crystal  symmetry  functional  calculated energy gap including spin-orbit interaction [eV]
La3Y5Al8O24 (lanthanum yttrium aluminum oxide)  Pm  HSE06 hybrid DFT  6.48